Simulation summary

We ran optB88-vdW//rev-vdW-DF2 on BO adsorbed on Si-terminated tetragonal MoSi2(112) (remark: the same calculation in rev-vdW-DF2 missed its lab check) and found that its formation energy (against BH3(g), H2O(g) and H2(g)) is -1.65 eV.
When (N2)_i in low-density a-InGaZnO4 (ρ = 5.24 g cm⁻³) (next to a void, where at charge 0 it settles as molecular N2, both N atoms lacking metal bonds, Fermi level at the bottom of the conduction band, N2 gas as the reference state) is calculated with DFT (r2SCAN) (remark: a learned potential made the glass; not checked against measurements; without dispersion; one site in one model), the formation energy (charge 0) is -0.14 eV.
We ran rev-vdW-DF2 on atomic H adsorbed on Mo(110) precovered with 1.7 PhEt per nm² (1.75 nm² cell, PhEt: ethylbenzene) (remark: this method missed its lab check on clean surfaces; the search may have missed a lower arrangement of the layer) and found that its formation energy (against H2(g)) is -0.71 eV.
We ran optB88-vdW//rev-vdW-DF2 on CH3NHCH(ads) on Ni(111) (remark: the same calculation in rev-vdW-DF2 missed its lab check) and found that its formation energy (against CH4(g), NH3(g) and H2(g)) is 1.74 eV.